Relaxed structures from a DFT study of CHCHCC adsorbed on Al/Cu-terminated η2-CuAl(001) (axes b < c < a)

They can include metastable forms and reference structures, such as a clean host or a free molecule. Learned potentials proposed many of the starting structures, and made any amorphous part.

A slab (Al60C4Cu55H2), relaxed in rev-vdW-DF2 with the first 80 atoms held:
121
Lattice="11.861 0 0 -5.7262 10.3872 0 0 0 27.5" pbc="T T F"
Al 3.222 1.439 6
Cu 5.719 1.651 6.026
Al -0.295 3.516 6
Cu 2.202 3.728 6.026
Al 8.048 5.594 6
Cu -1.315 5.806 6.026
Al 4.531 7.671 6
Cu 7.028 7.883 6.026
Al 1.013 9.749 6
Cu 3.511 9.961 6.026
Al 8.217 1.863 6.053
Al 4.699 3.94 6.053
Al 1.182 6.018 6.053
Al -2.335 8.095 6.053
Al 6.008 10.173 6.053
Cu 1.074 1.818 7.314
Cu 9.417 3.895 7.314
Cu 5.9 5.973 7.314
Cu 2.382 8.05 7.314
Cu -1.135 10.128 7.314
Cu 10.333 1.429 7.399
Cu 6.815 3.507 7.399
Cu 3.298 5.584 7.399
Cu -0.219 7.662 7.399
Cu -3.737 9.739 7.399
Al 5.745 1.694 8.638
Al 2.228 3.772 8.638
Al -1.29 5.849 8.638
Al 7.054 7.926 8.638
Al 3.536 10.004 8.638
Al 2.954 0.985 8.86
Al -0.563 3.063 8.86
Al 7.78 5.14 8.86
Al 4.263 7.217 8.86
Al 0.745 9.295 8.86
Al 0.163 0.276 9.083
Al 8.507 2.353 9.083
Al 4.989 4.431 9.083
Al 1.472 6.508 9.083
Al -2.046 8.586 9.083
Cu 7.436 0.541 10.321
Cu 3.919 2.618 10.321
Cu 0.401 4.696 10.321
Cu -3.116 6.773 10.321
Cu 5.227 8.851 10.321
Cu 4.834 0.152 10.406
Cu 1.317 2.229 10.406
Cu -2.201 4.307 10.406
Cu 6.143 6.384 10.406
Cu 2.625 8.462 10.406
Al 9.552 0.107 11.668
Cu 0.189 0.319 11.694
Al 2.686 0.531 11.72
Al 6.035 2.185 11.668
Cu 8.532 2.397 11.694
Al -0.832 2.608 11.72
Al 2.517 4.262 11.668
Cu 5.015 4.474 11.694
Al 7.512 4.686 11.72
Al -1 6.34 11.668
Cu 1.497 6.551 11.694
Al 3.995 6.763 11.72
Al -4.518 8.417 11.668
Cu -2.02 8.629 11.694
Al 0.477 8.841 11.72
Cu 7.404 0.486 12.982
Cu 3.886 2.564 12.982
Cu 0.369 4.641 12.982
Cu -3.148 6.718 12.982
Cu 5.195 8.796 12.982
Cu 4.802 0.097 13.067
Cu 1.284 2.175 13.067
Cu -2.233 4.252 13.067
Cu 6.111 6.33 13.067
Cu 2.593 8.407 13.067
Al 0.214 0.362 14.305
Al 8.557 2.44 14.305
Al 5.04 4.517 14.305
Al 1.523 6.595 14.305
Al -1.995 8.672 14.305
Al 5.815 1.752 14.526
Al 2.301 3.81 14.494
Al 7.106 7.995 14.531
Al 3.573 10.069 14.524
Al -1.341 5.898 14.589
Al -0.537 3.04 14.694
Al 0.785 9.347 14.734
Al 2.996 1.02 14.786
Al 7.769 5.211 14.772
Al 4.29 7.275 14.763
Cu 0.607 5.024 15.856
Cu 10.248 1.265 16.043
Cu -0.294 7.54 15.966
Cu 4.218 3.021 16.119
Cu 6.774 3.356 16.097
Cu 3.175 5.492 16.053
Cu -3.847 9.611 16.077
Cu 7.693 0.956 16.205
Cu 5.418 9.201 16.179
Cu -2.798 7.202 16.294
Al 9.008 3.089 17.142
Al 5.419 5.115 17.121
Al -1.676 9.31 17.148
Cu -0.427 3.155 17.168
Cu 0.772 9.4 17.24
Cu 2.909 1.238 17.332
Al 5.471 1.281 17.309
Al 2.195 3.642 17.272
Cu 7.967 5.283 17.291
Cu 4.265 7.291 17.311
Al 6.816 7.503 17.308
Al 3.197 9.472 17.265
Al 0.372 0.657 17.392
Al -1.191 5.58 17.628
Al 1.57 6.905 17.56
C 1.166 2.158 18.365
C 0.795 3.4 18.806
C 0.354 5.894 18.96
C 0.961 4.632 19.407
H 0.217 6.605 19.794
H 1.583 4.644 20.317

A slab (Al60C4Cu55H2), relaxed in rev-vdW-DF2 with the first 80 atoms held:
121
Lattice="11.861 0 0 -5.7262 10.3872 0 0 0 27.5" pbc="T T F"
Al 3.222 1.439 6
Cu 5.719 1.651 6.026
Al -0.295 3.516 6
Cu 2.202 3.728 6.026
Al 8.048 5.594 6
Cu -1.315 5.806 6.026
Al 4.531 7.671 6
Cu 7.028 7.883 6.026
Al 1.013 9.749 6
Cu 3.511 9.961 6.026
Al 8.217 1.863 6.053
Al 4.699 3.94 6.053
Al 1.182 6.018 6.053
Al -2.335 8.095 6.053
Al 6.008 10.173 6.053
Cu 1.074 1.818 7.314
Cu 9.417 3.895 7.314
Cu 5.9 5.973 7.314
Cu 2.382 8.05 7.314
Cu -1.135 10.128 7.314
Cu 10.333 1.429 7.399
Cu 6.815 3.507 7.399
Cu 3.298 5.584 7.399
Cu -0.219 7.662 7.399
Cu -3.737 9.739 7.399
Al 5.745 1.694 8.638
Al 2.228 3.772 8.638
Al -1.29 5.849 8.638
Al 7.054 7.926 8.638
Al 3.536 10.004 8.638
Al 2.954 0.985 8.86
Al -0.563 3.063 8.86
Al 7.78 5.14 8.86
Al 4.263 7.217 8.86
Al 0.745 9.295 8.86
Al 0.163 0.276 9.083
Al 8.507 2.353 9.083
Al 4.989 4.431 9.083
Al 1.472 6.508 9.083
Al -2.046 8.586 9.083
Cu 7.436 0.541 10.321
Cu 3.919 2.618 10.321
Cu 0.401 4.696 10.321
Cu -3.116 6.773 10.321
Cu 5.227 8.851 10.321
Cu 4.834 0.152 10.406
Cu 1.317 2.229 10.406
Cu -2.201 4.307 10.406
Cu 6.143 6.384 10.406
Cu 2.625 8.462 10.406
Al 9.552 0.107 11.668
Cu 0.189 0.319 11.694
Al 2.686 0.531 11.72
Al 6.035 2.185 11.668
Cu 8.532 2.397 11.694
Al -0.832 2.608 11.72
Al 2.517 4.262 11.668
Cu 5.015 4.474 11.694
Al 7.512 4.686 11.72
Al -1 6.34 11.668
Cu 1.497 6.551 11.694
Al 3.995 6.763 11.72
Al -4.518 8.417 11.668
Cu -2.02 8.629 11.694
Al 0.477 8.841 11.72
Cu 7.404 0.486 12.982
Cu 3.886 2.564 12.982
Cu 0.369 4.641 12.982
Cu -3.148 6.718 12.982
Cu 5.195 8.796 12.982
Cu 4.802 0.097 13.067
Cu 1.284 2.175 13.067
Cu -2.233 4.252 13.067
Cu 6.111 6.33 13.067
Cu 2.593 8.407 13.067
Al 0.214 0.362 14.305
Al 8.557 2.44 14.305
Al 5.04 4.517 14.305
Al 1.523 6.595 14.305
Al -1.995 8.672 14.305
Al 5.789 1.765 14.529
Al 2.269 3.838 14.535
Al -1.245 5.925 14.532
Al 7.101 7.94 14.58
Al 3.531 10.037 14.583
Al -0.523 3.128 14.725
Al 7.832 5.147 14.724
Al 4.266 7.224 14.69
Al 2.979 1.033 14.76
Al 0.744 9.363 14.761
Cu 10.271 1.321 15.949
Cu 5.475 9.218 15.995
Cu 6.711 3.37 16.071
Cu 3.218 5.442 16.071
Cu -0.282 7.534 16.087
Cu -3.867 9.622 16.07
Cu 7.727 0.978 16.222
Cu 4.15 3.046 16.198
Cu 0.664 5.137 16.178
Cu -2.869 7.214 16.156
Al 8.922 3.051 17.108
Al 5.44 5.213 17.118
Al 1.955 7.283 17.107
Al -1.649 9.28 17.136
Cu -0.494 3.203 17.218
Cu 7.875 5.296 17.202
Cu 4.378 7.398 17.167
Cu 2.962 1.105 17.28
Al 5.488 1.289 17.287
Al 1.931 3.307 17.275
Al -1.525 5.47 17.297
Cu 0.889 9.47 17.28
Al 0.36 0.807 17.441
Al 6.906 7.658 17.607
Al 3.492 9.789 17.55
C 4.911 10.317 18.858
C -4.336 8.28 19.398
C 5.932 10.036 19.532
H -3.506 7.736 19.875
C -4.827 9.348 20.093
H -4.417 9.69 21.049

A slab (Al60C4Cu55H2), relaxed in rev-vdW-DF2 with the first 80 atoms held:
121
Lattice="11.861 0 0 -5.7262 10.3872 0 0 0 27.5" pbc="T T F"
Al 3.222 1.439 6
Cu 5.719 1.651 6.026
Al -0.295 3.516 6
Cu 2.202 3.728 6.026
Al 8.048 5.594 6
Cu -1.315 5.806 6.026
Al 4.531 7.671 6
Cu 7.028 7.883 6.026
Al 1.013 9.749 6
Cu 3.511 9.961 6.026
Al 8.217 1.863 6.053
Al 4.699 3.94 6.053
Al 1.182 6.018 6.053
Al -2.335 8.095 6.053
Al 6.008 10.173 6.053
Cu 1.074 1.818 7.314
Cu 9.417 3.895 7.314
Cu 5.9 5.973 7.314
Cu 2.382 8.05 7.314
Cu -1.135 10.128 7.314
Cu 10.333 1.429 7.399
Cu 6.815 3.507 7.399
Cu 3.298 5.584 7.399
Cu -0.219 7.662 7.399
Cu -3.737 9.739 7.399
Al 5.745 1.694 8.638
Al 2.228 3.772 8.638
Al -1.29 5.849 8.638
Al 7.054 7.926 8.638
Al 3.536 10.004 8.638
Al 2.954 0.985 8.86
Al -0.563 3.063 8.86
Al 7.78 5.14 8.86
Al 4.263 7.217 8.86
Al 0.745 9.295 8.86
Al 0.163 0.276 9.083
Al 8.507 2.353 9.083
Al 4.989 4.431 9.083
Al 1.472 6.508 9.083
Al -2.046 8.586 9.083
Cu 7.436 0.541 10.321
Cu 3.919 2.618 10.321
Cu 0.401 4.696 10.321
Cu -3.116 6.773 10.321
Cu 5.227 8.851 10.321
Cu 4.834 0.152 10.406
Cu 1.317 2.229 10.406
Cu -2.201 4.307 10.406
Cu 6.143 6.384 10.406
Cu 2.625 8.462 10.406
Al 9.552 0.107 11.668
Cu 0.189 0.319 11.694
Al 2.686 0.531 11.72
Al 6.035 2.185 11.668
Cu 8.532 2.397 11.694
Al -0.832 2.608 11.72
Al 2.517 4.262 11.668
Cu 5.015 4.474 11.694
Al 7.512 4.686 11.72
Al -1 6.34 11.668
Cu 1.497 6.551 11.694
Al 3.995 6.763 11.72
Al -4.518 8.417 11.668
Cu -2.02 8.629 11.694
Al 0.477 8.841 11.72
Cu 7.404 0.486 12.982
Cu 3.886 2.564 12.982
Cu 0.369 4.641 12.982
Cu -3.148 6.718 12.982
Cu 5.195 8.796 12.982
Cu 4.802 0.097 13.067
Cu 1.284 2.175 13.067
Cu -2.233 4.252 13.067
Cu 6.111 6.33 13.067
Cu 2.593 8.407 13.067
Al 0.214 0.362 14.305
Al 8.557 2.44 14.305
Al 5.04 4.517 14.305
Al 1.523 6.595 14.305
Al -1.995 8.672 14.305
Al 5.79 1.769 14.528
Al 2.269 3.826 14.518
Al -1.21 5.936 14.47
Al 3.592 10.085 14.533
Al 7.06 7.974 14.567
Al 4.254 7.28 14.734
Al 2.984 1.022 14.764
Al -0.549 3.117 14.758
Al 7.825 5.167 14.769
Al 0.776 9.346 14.76
Cu 3.204 5.437 16.042
Cu 10.206 1.323 16.115
Cu 6.775 3.342 16.076
Cu 0.674 5.113 16.142
Cu -2.872 7.19 16.062
Cu -0.302 7.509 16.078
Cu -3.824 9.573 16.112
Cu 7.696 0.963 16.157
Cu 4.182 3.044 16.168
Cu 5.506 9.292 16.222
Al 5.428 5.173 17.017
Al 0.569 0.99 17.124
Al 1.908 7.22 17.111
Al -1.626 9.272 17.138
Cu 7.9 5.27 17.23
Al -1.532 5.376 17.154
Cu 4.376 7.359 17.227
Cu 3.051 1.131 17.263
Al 5.531 1.313 17.311
Cu -0.477 3.202 17.252
Al 2 3.376 17.295
Cu 0.836 9.442 17.266
Al 3.316 9.613 17.307
Al 6.86 7.601 17.509
Al 8.819 2.917 17.599
C 7.514 6.479 18.999
C 7.85 5.34 19.436
C 8.494 2.97 19.561
H 8.651 2.127 20.247
C 8.122 4.143 20.152
H 7.998 4.223 21.241

A slab (Al60C4Cu55H2), relaxed in rev-vdW-DF2 with the first 80 atoms held:
121
Lattice="11.861 0 0 -5.7262 10.3872 0 0 0 27.5" pbc="T T F"
Al 3.222 1.439 6
Cu 5.719 1.651 6.026
Al -0.295 3.516 6
Cu 2.202 3.728 6.026
Al 8.048 5.594 6
Cu -1.315 5.806 6.026
Al 4.531 7.671 6
Cu 7.028 7.883 6.026
Al 1.013 9.749 6
Cu 3.511 9.961 6.026
Al 8.217 1.863 6.053
Al 4.699 3.94 6.053
Al 1.182 6.018 6.053
Al -2.335 8.095 6.053
Al 6.008 10.173 6.053
Cu 1.074 1.818 7.314
Cu 9.417 3.895 7.314
Cu 5.9 5.973 7.314
Cu 2.382 8.05 7.314
Cu -1.135 10.128 7.314
Cu 10.333 1.429 7.399
Cu 6.815 3.507 7.399
Cu 3.298 5.584 7.399
Cu -0.219 7.662 7.399
Cu -3.737 9.739 7.399
Al 5.745 1.694 8.638
Al 2.228 3.772 8.638
Al -1.29 5.849 8.638
Al 7.054 7.926 8.638
Al 3.536 10.004 8.638
Al 2.954 0.985 8.86
Al -0.563 3.063 8.86
Al 7.78 5.14 8.86
Al 4.263 7.217 8.86
Al 0.745 9.295 8.86
Al 0.163 0.276 9.083
Al 8.507 2.353 9.083
Al 4.989 4.431 9.083
Al 1.472 6.508 9.083
Al -2.046 8.586 9.083
Cu 7.436 0.541 10.321
Cu 3.919 2.618 10.321
Cu 0.401 4.696 10.321
Cu -3.116 6.773 10.321
Cu 5.227 8.851 10.321
Cu 4.834 0.152 10.406
Cu 1.317 2.229 10.406
Cu -2.201 4.307 10.406
Cu 6.143 6.384 10.406
Cu 2.625 8.462 10.406
Al 9.552 0.107 11.668
Cu 0.189 0.319 11.694
Al 2.686 0.531 11.72
Al 6.035 2.185 11.668
Cu 8.532 2.397 11.694
Al -0.832 2.608 11.72
Al 2.517 4.262 11.668
Cu 5.015 4.474 11.694
Al 7.512 4.686 11.72
Al -1 6.34 11.668
Cu 1.497 6.551 11.694
Al 3.995 6.763 11.72
Al -4.518 8.417 11.668
Cu -2.02 8.629 11.694
Al 0.477 8.841 11.72
Cu 7.404 0.486 12.982
Cu 3.886 2.564 12.982
Cu 0.369 4.641 12.982
Cu -3.148 6.718 12.982
Cu 5.195 8.796 12.982
Cu 4.802 0.097 13.067
Cu 1.284 2.175 13.067
Cu -2.233 4.252 13.067
Cu 6.111 6.33 13.067
Cu 2.593 8.407 13.067
Al 0.214 0.362 14.305
Al 8.557 2.44 14.305
Al 5.04 4.517 14.305
Al 1.523 6.595 14.305
Al -1.995 8.672 14.305
Al 5.797 1.772 14.509
Al 2.264 3.849 14.538
Al -1.23 5.912 14.513
Al 7.084 7.925 14.546
Al 3.509 10.037 14.575
Al 7.822 5.127 14.721
Al 0.723 9.348 14.746
Al 3.005 1.074 14.783
Al -0.53 3.106 14.75
Al 4.269 7.242 14.795
Cu 5.427 9.192 15.879
Cu -3.809 9.618 15.906
Cu 10.277 1.256 16.036
Cu -2.881 7.129 16.034
Cu 6.704 3.358 16.082
Cu 3.204 5.465 16.109
Cu -0.347 7.522 16.103
Cu 7.68 0.967 16.197
Cu 4.136 3.034 16.211
Cu 0.64 5.127 16.177
Al 8.924 3.015 17.126
Al 1.897 7.276 17.118
Al 5.385 5.158 17.161
Cu 7.875 5.258 17.228
Al 5.456 1.248 17.268
Cu -0.469 3.153 17.267
Al 1.966 3.417 17.329
Al -1.537 5.446 17.291
Cu 0.783 9.444 17.271
Cu 2.935 1.194 17.409
Cu 4.389 7.455 17.429
Al 6.86 7.493 17.385
Al -1.725 9.16 17.396
Al 0.45 0.789 17.466
Al 3.32 9.763 17.528
C -3.47 9.838 18.067
C -4.684 9.184 18.406
C 4.647 9.053 18.822
C 5.974 9.706 18.997
H 4.154 8.805 19.778
H 6.104 10.344 19.89

A slab (Al60C4Cu55H2), relaxed in rev-vdW-DF2 with the first 80 atoms held:
121
Lattice="11.861 0 0 -5.7262 10.3872 0 0 0 27.5" pbc="T T F"
Al 3.222 1.439 6
Cu 5.719 1.651 6.026
Al -0.295 3.516 6
Cu 2.202 3.728 6.026
Al 8.048 5.594 6
Cu -1.315 5.806 6.026
Al 4.531 7.671 6
Cu 7.028 7.883 6.026
Al 1.013 9.749 6
Cu 3.511 9.961 6.026
Al 8.217 1.863 6.053
Al 4.699 3.94 6.053
Al 1.182 6.018 6.053
Al -2.335 8.095 6.053
Al 6.008 10.173 6.053
Cu 1.074 1.818 7.314
Cu 9.417 3.895 7.314
Cu 5.9 5.973 7.314
Cu 2.382 8.05 7.314
Cu -1.135 10.128 7.314
Cu 10.333 1.429 7.399
Cu 6.815 3.507 7.399
Cu 3.298 5.584 7.399
Cu -0.219 7.662 7.399
Cu -3.737 9.739 7.399
Al 5.745 1.694 8.638
Al 2.228 3.772 8.638
Al -1.29 5.849 8.638
Al 7.054 7.926 8.638
Al 3.536 10.004 8.638
Al 2.954 0.985 8.86
Al -0.563 3.063 8.86
Al 7.78 5.14 8.86
Al 4.263 7.217 8.86
Al 0.745 9.295 8.86
Al 0.163 0.276 9.083
Al 8.507 2.353 9.083
Al 4.989 4.431 9.083
Al 1.472 6.508 9.083
Al -2.046 8.586 9.083
Cu 7.436 0.541 10.321
Cu 3.919 2.618 10.321
Cu 0.401 4.696 10.321
Cu -3.116 6.773 10.321
Cu 5.227 8.851 10.321
Cu 4.834 0.152 10.406
Cu 1.317 2.229 10.406
Cu -2.201 4.307 10.406
Cu 6.143 6.384 10.406
Cu 2.625 8.462 10.406
Al 9.552 0.107 11.668
Cu 0.189 0.319 11.694
Al 2.686 0.531 11.72
Al 6.035 2.185 11.668
Cu 8.532 2.397 11.694
Al -0.832 2.608 11.72
Al 2.517 4.262 11.668
Cu 5.015 4.474 11.694
Al 7.512 4.686 11.72
Al -1 6.34 11.668
Cu 1.497 6.551 11.694
Al 3.995 6.763 11.72
Al -4.518 8.417 11.668
Cu -2.02 8.629 11.694
Al 0.477 8.841 11.72
Cu 7.404 0.486 12.982
Cu 3.886 2.564 12.982
Cu 0.369 4.641 12.982
Cu -3.148 6.718 12.982
Cu 5.195 8.796 12.982
Cu 4.802 0.097 13.067
Cu 1.284 2.175 13.067
Cu -2.233 4.252 13.067
Cu 6.111 6.33 13.067
Cu 2.593 8.407 13.067
Al 0.214 0.362 14.305
Al 8.557 2.44 14.305
Al 5.04 4.517 14.305
Al 1.523 6.595 14.305
Al -1.995 8.672 14.305
Al 5.785 1.765 14.52
Al 2.277 3.848 14.55
Al 7.102 8.037 14.471
Al 3.57 10.077 14.513
Al -1.257 5.875 14.586
Al -0.513 3.09 14.734
Al 4.294 7.263 14.748
Al 2.994 1.045 14.764
Al 7.758 5.22 14.773
Al 0.777 9.344 14.758
Cu 10.263 1.28 16.048
Cu 6.718 3.378 16.013
Cu 3.262 5.426 16.119
Cu -0.295 7.519 16.072
Cu 5.475 9.293 16.131
Cu -3.81 9.599 16.061
Cu 7.702 0.984 16.183
Cu 4.196 3.072 16.224
Cu 0.646 5.153 16.207
Cu -2.84 7.192 16.154
Al 8.974 3.104 17.031
Al 0.592 0.993 17.114
Al 1.912 7.216 17.114
Al -1.625 9.287 17.138
Cu -0.462 3.223 17.221
Cu 7.894 5.263 17.236
Cu 4.382 7.351 17.247
Al 6.797 7.506 17.166
Cu 3.051 1.139 17.264
Al 5.536 1.323 17.312
Al 2 3.404 17.33
Cu 0.842 9.449 17.262
Al 3.318 9.602 17.288
Al 5.374 5.032 17.474
Al -1.462 5.571 17.626
C 6.635 5.019 19.009
C 7.799 5.266 19.44
C -1.673 5.85 19.579
C -2.886 5.613 20.159
H -0.865 6.132 20.267
H -3.024 5.7 21.246
